Simulation summary

a learned potential, on slabs that it relaxed and DFT didn't predicts that trigonal NiVTe2 [No. 164] has a mean surface energy of the equilibrium shape, from slabs that a learned potential relaxed and DFT didn't of 0.58 J/m², a share of the equilibrium shape on its main form of face, from slabs that a learned potential relaxed and DFT didn't of 47.6 %, a flatness of the equilibrium shape, from slabs that a learned potential relaxed and DFT didn't of 1, an elongation of the equilibrium shape, from slabs that a learned potential relaxed and DFT didn't of 1.06 and a sphericity of the equilibrium shape, from slabs that a learned potential relaxed and DFT didn't of 0.94.
HSEsol gives monoclinic Zn8TiSn15O40 [No. 8] a formation energy of -1.73 eV per atom.
HSE06 predicts that orthorhombic Rb7O3F [No. 63] has a calculated least direct gap of 2.34 eV.
r²SCAN predicts that the monoclinic CdAu2GeTe2Se2(100) surface [No. 5] (remark: on (100), next to Au) has a barrier to splitting gaseous H2 in r2SCAN of 1.015 eV, a transition-state energy for splitting H2 in r2SCAN of 1.02 eV and an energy of H2's fragments side by side in r2SCAN of 0.79 eV.
r²SCAN gives the tetragonal Zn3GaO4(112) surface [No. 121] (remark: on the Zn3Ga side of (112), N next to Zn, H to Ga) a barrier to splitting adsorbed NH3 in r2SCAN of 0.97 eV and a transition-state energy for splitting NH3 in r2SCAN of -0.123 eV.
r²SCAN predicts that the tetragonal Ti2VPd(110) surface [No. 123] has a surface energy of 1.97 J/m².
HSE06 predicts that tetragonal KAgSe [No. 129] has a magnetic moment of 0.00 μB per atom.
the study of a defect (r²SCAN+rVV10, against HSE06's band edges) predicts that the Mn_Sn defect in orthorhombic MgSnAsP [No. 24] has a defect's formation energy in mid-gap, under the growth that favours it of 1.91 eV.
r²SCAN predicts that the (0001) surface of Mn3CoSi4 [R3] has a surface energy of 1.98 J/m².
r²SCAN predicts that the (40-1) surface of Th3Pd2Si4 [C2/m] has a surface energy of 1.43 J/m².
r²SCAN+rVV10 gives the orthorhombic Hg2ZnTe3(130) surface [No. 44] a surface energy of 0.32 J/m².
r²SCAN predicts that orthorhombic TiAg3 [No. 59] has a volume of 17.0 Å³ per atom.
G0W0 from r²SCAN (with r²SCAN's spin-orbit coupling added) gives Ca6ZrSe8 [Fm-3m] a calculated least direct gap by G0W0 with spin-orbit coupling of 3.10 eV and a calculated excess of the least direct gap over the band gap by G0W0 with spin-orbit coupling of 0.00 eV.
r²SCAN predicts that monoclinic InRuO4 [No. 14] has a density of 6.61 g/cm³, an energy above competing phases of 5 meV/atom and a cohesive energy of 4.71 eV/atom.
a fit to the RPA's screening (on r²SCAN's bands) gives trigonal AgAuSc2O4 [No. 164] an inverse range of the screening of 1.38 Å⁻¹.
r²SCAN+rVV10 predicts that tetragonal K2HgSnSe4 [No. 121] has a density of 5.28 g/cm³, an energy above competing phases of -26 meV/atom and a cohesive energy of 2.99 eV/atom. As measured, K2HgSnSe4 (tetragonal) has a density of 5.237 g/cm³ (X-ray density).